Simulation summary

1. a bilayer of WSSe (Se-W-S from the bottom) on MoSSe (Se-Mo-S from the bottom) in AbA AbA stacking, sites lettered from the bottom, anions in capitals, strained to a common lattice: rev-vdW-DF2 (remark: not checked against measurements) electrostatic potential jump from the vacuum below to the vacuum above -1385.7 mV
2. bilayer of α-In2Se3 (fourfold side down) in AbBcA CaAbC stacking, sites labeled bottom to top, uppercase for anions and lowercase for cations: rev-vdW-DF2 (remark: not checked against measurements; rough, as the gap is nearly or fully closed; a layer's own planes slip at some shifts, so it may keep its form only by symmetry) electrostatic potential jump from the vacuum below to the vacuum above -1887.8 mV, interlayer shear mode (SM) frequency for rigid layers 11.1 1/cm, ω_LBM (rigid layers) 21.8 1/cm
3. an antiparallel bilayer of WSi2N4 on MoSi2N4 in AbBcBbA AcCbCcA stacking, sites lettered from the bottom, anions in capitals, strained to a common lattice: rev-vdW-DF2 (remark: not checked against measurements) electrostatic potential jump from the vacuum below to the vacuum above 1.6 mV
4. bilayer of WSSe (Se-W-S from the bottom) on WSe2 in AbA AbA stacking, stacking order: bottom → top, anions: uppercase, in-plane lattices: strained to match: optB86b-vdW (remark: not checked against measurements) electrostatic potential jump from the vacuum below to the vacuum above -710.5 mV